Li₂BaNb₂O₇ (space group No. 139), neutral native niobium interstitial (Nbᵢ), supercell size: 24 atoms / DD-RSH-CAM (remark: doubtful) / total spin moment per cell 0.000 Bohr magnetons / highest spin moment of any atom 0.001 Bohr magnetons
Ni₆SnTe₂ (100) (space group No. 107), thickness t = 7.5 Å / optB88-vdW / electron work function 4.7 eV
Ag₂UF₈ (space group No. 139) / DFT-PBEsol / formation energy from the elements -2.4 eV atom⁻¹
La₄GeP₂ (space group No. 63) / HSEsol / D(E) averaged from about 0.4 eV below to about 0.4 eV above EF 0.551 states/eV per atom
CoNi4 (space group R-3m), (10-11) surface, 4.2 Å film / DFT (r2SCAN) / surface energy σ 2.5 J m-2
CuInTe2 (space group Pmn21), (100) surface, 11.0 Å film / DFT-PBEsol / conduction band minimum below the vacuum level 4.1 eV
CsPbBiCl6 (space group P312), (11-20) surface, 14.6 Å film / optPBE-vdW / ionization potential 7.1 eV
Ba2PdAu3Ga4 (space group P-4m2) / DFT (r2SCAN) / length of lattice vector a 4.610 Å / c-axis length 10.55 Å
TaCo5 (space group Cmmm), (100) surface, 3.6 Å film / DFT-PBEsol / magnetic moment per atom 1.0 Bohr magnetons per atom
Pt6Ag2Zn (space group Fmmm) / r2SCAN+SOC / calculated E_gap 0.0 eV
A15 Nb₃Au, germanium-for-gold substitution (GeAu), 1 out of 8 / DFT (r2SCAN) / length of lattice vector a 5.211 Å / ⟨dNN⟩ (dopant site, 12-fold coordination) 2.849 Å / lattice volume change on a per-atom basis -0.351 %
W₂SeTe₃ (space group No. 10), free-standing 2D crystal, 1 monolayer / rVV10 / effective mass of electrons 0.38 mₑ